the gas-phase ion-pair formation e⁻ + Ta(NtBu)H3 → TaH3⁻ + NtBu⁺ (rearranged) + e⁻ / CCSD(T)//ωB97X-D3(BJ) (remark: not checked against measurements) / reaction threshold energy from thermochemistry at 0 K: 12.11 eV
amorphous phase of In-Ga-Zn-O with 1:3:6 cation stoichiometry, Ga atom (neighbours O at 1.85, 1.88 and 1.92 Å; H at 1.56 Å; nearest metal Zn at 2.88 Å; 1.56 Å from the defect) at interstitial H (charge -1; as H on metal; nearest metals Ga at 1.6 Å, Zn at 2.1 Å, In at 2.7 Å, Zn at 3.2 Å and Ga at 3.3 Å) / r2SCAN meta-GGA (remark: not checked against measurements; a learned potential made the glass; usually not the lowest form at this charge; includes a lasting rearrangement of the glass; without the cell's charged background, about 0.2 eV higher per unit of positive charge; with the core hole its sign may differ) / Ga 1s binding energy shift without final-state effects, relative to the Ga average in the defect-free film: 0.27 eV / defect-induced initial-state shift in the Ga 1s binding energy of the same atom: -0.04 eV
polar orthorhombic (Pca21) ZrO2 with Lu on 3.12% of the cation sites and Ta on 3.12% of the cation sites, stress-free, one quasi-random Zr30LuTaO64 cell, single domain, axis 1 the long one and 3 along the polarization as counted from fluorite / HSE06 hybrid DFT (remark: not checked against measurements) / elastic stiffness constant C11: 344 GPa / elastic stiffness constant C22: 400 GPa / elastic stiffness constant C33: 393 GPa / elastic stiffness constant C23: 129 GPa / elastic stiffness constant C13: 98 GPa / elastic stiffness constant C12: 131 GPa
gaseous FeI3, name: iron triiodide / PBE0-D3(BJ)//ωB97X-D3(BJ) (remark: not checked against measurements) / vertical ionisation energy (VIE): 8.97 eV / adiabatic ionization energy (rearranged cation): 9.01 eV / adiabatic electron affinity: 4.06 eV
amorphous indium zinc oxide with an atomic In:Zn ratio of 1:1, O atom (bonded to 2 In and 2 Zn at 1.93 to 2.15 Å), pristine structure from quench run 3 / HSE06 on r2SCAN geometries (remark: such values missed their lab check; a learned potential made the glass) / ¹⁷O quadrupole coupling constant (C_Q): 2.94 MHz
an isolated pair of neutral Cd and Cs atoms, lowest electronic state found, spin-unrestricted / scalar-relativistic r2SCAN / number of unpaired electrons (nα − nβ) at r = 0.35 Å: 1 / number of unpaired electrons (nα − nβ) at r = 0.4 Å: 1 / number of unpaired electrons (nα − nβ) at r = 0.45 Å: 1 / number of unpaired electrons (nα − nβ) at r = 0.5 Å: 3 / number of unpaired electrons (nα − nβ) at r = 0.7 Å: 5 / number of unpaired electrons (nα − nβ) at r = 0.8 Å: 3
otherwise hydrogen-covered silicon (001)-(2×1) surface, reaction SiH2Cl* + H* → SiH2* + HCl(g) (elimination from an adsorbed fragment; the group's Cl leaves with the other site's H, and its Si atom bonds to that site) at the two atoms of one dimer (Si-SiH2Cl and Si-H), in-plane supercell area 2.36 nm² / ωB97M-V//r2SCAN+rVV10 with a CCSD(T) cluster correction (remark: not checked against measurements) / activation barrier from the start of the path: 3.00 eV / activation energy of the reverse reaction starting from the adsorbed products: 0.93 eV
the second transition state in the aqueous cleavage of the Hf-O bond of Hf(OH)3-OHf(OH)3 (a cluster model of HfO2) by HF with H3O⁺, 3 further explicit waters, etchant at 1 mol/L, its parts already together, a path on which the metal first binds the new group; at this point: Hf-O breaks / B3LYP-D4/C-PCM / hafnium–oxygen separation along the bond to the leaving group: 3.238 Å / magnitude of the imaginary wavenumber: 97 1/cm
Al-doped rutile TiO₂ with 2 Al replacing Ti and 1 O vacancy per 8 formula units, most stable candidate in the search, -1% biaxially strained (110) layer with Cm symmetry, rutile prototype axes with b ≥ a, monodomain at 0 K with no strain relaxation / r2SCAN+rVV10 with PBEsol's Born charges and ε∞ (remark: this method missed its lab check; undoped rutile TiO2 comes out much too soft) / mean static relative permittivity: 32.4 / static εr perpendicular to the film surface: 27.1 / static dielectric constant ε0 in the a direction: 25.2 / static dielectric tensor component εbb: 25.2 / c-axis static dielectric constant: 46.6
amorphous phase of In-Ga-Zn-O with 10:1:1 cation stoichiometry, O atom (bonded to 2 In and 1 Ga; 3.94 Å from the defect) at an O vacancy holding one H (charge -1; as H on metal; the missing O was bonded to 3 In; nearest metals In at 2.1 Å, In at 2.2 Å, In at 2.3 Å, In at 2.6 Å and In at 3.6 Å) / r2SCAN meta-GGA (remark: such values missed their lab check; a learned potential made the glass; it may ionize in a larger cell; metals trap two of the electrons, and in HSE06 such forms are almost never as stable as charge +1) / ¹⁷O quadrupole coupling constant (C_Q): 5.00 MHz / ηQ: 0.42
Ta₄N₃ in I4/mmm, no. 139, Ru at an interstitial site, ordered alloy / r2SCAN meta-GGA / QTAIM atomic charge q(Ru): -1.42 e / Ru site moment, m(Ru): 0.0 μ_B / relaxation volume: 16.7 Å³ / shortest ruthenium-tantalum distance: 2.30 Å
gas-phase dissociation SnCl3(OPh) → SnCl3 + OPh / r2SCAN-D4//ωB97X-D3(BJ) (remark: not checked against measurements) / dissociation energy at 0 K: 2.10 eV